Calculated properties

With r2SCAN+D3(BJ), we obtain for demicheleite-(Br) (bismuth sulfobromide) a maximum first-shell S–neighbour separation r_max of 2.727 Å.